Calculated properties

1. a-Si₃N₄ slab terminated by NH₂ (4.3 nm⁻²) and NH (4.3 nm⁻²), reaction N-H* + SiH3Cl → N-SiH3* + HCl, A = 1.16 nm² per cell: rev-vdW-DF2//r2SCAN+rVV10 (remark: r2SCAN+rVV10 missed its lab check on barriers; its edge-sharing tetrahedra may be unusually reactive; one patch of a glass that a learned potential made; the slab has a lower form) transition-state energy relative to the adsorbed state 0.66 eV, ΔE_TS (vs. separated reactants) -0.15 eV
2. alpha-Al2O3 in R-3c, Si on Al's site, charge +1, no free-carrier scattering, 1e20 defects/cm³: HSE06 (partly with r2SCAN force constants) + T-matrix and Boltzmann transport (remark: the same calculation in r2SCAN missed its lab check on dopants that give free carriers) avg. phonon-defect scattering rate (ΔM only, f = 2 THz) 0.00012 ns⁻¹, avg. phonon-defect scattering rate (ΔM only, f = 3 THz) 0.00068 ns⁻¹, avg. phonon-defect scattering rate (ΔM only, f = 4 THz) 0.0024 ns⁻¹, avg. phonon-defect scattering rate (ΔM only, f = 6 THz) 0.020 ns⁻¹, avg. phonon-defect scattering rate (ΔM only, f = 8 THz) 0.13 ns⁻¹, avg. phonon-defect scattering rate (ΔM only, f = 12 THz) 0.19 ns⁻¹
3. α-cristobalite SiO₂(101) surface with 4.9 single silanols/nm², etch step (*O)2(*S)SiF + HF(g) + H2O(g) → (*O)2SiF2 + *SH + H2O(g) (HF breaking the Si-S back bond, with H2O as the proton's relay; S in place of one of the site's O neighbours), simulation cell of 1.63 nm²: r2SCAN+rVV10 Si-F distance at the transition state (a bond that the reaction forms) 1.66 Å, O-H distance at the transition state (a bond that the reaction forms) 0.97 Å, S-H distance at the transition state (a bond that the reaction forms) 1.57 Å, scissile F–H bond length in the transition structure 2.10 Å, scissile O–H bond length in the transition structure 1.31 Å, scissile Si–S bond length in the transition structure 2.37 Å
4. extra Pb atom in porous OSG (SiCOH) with CH3:Si = 2:3, E_F = E_CBM − E_g/2: DD-PBE0 on r2SCAN geometries (remark: not checked against measurements; the glass is a bond-switching model; a higher charge may be more stable) most stable charge state 1 e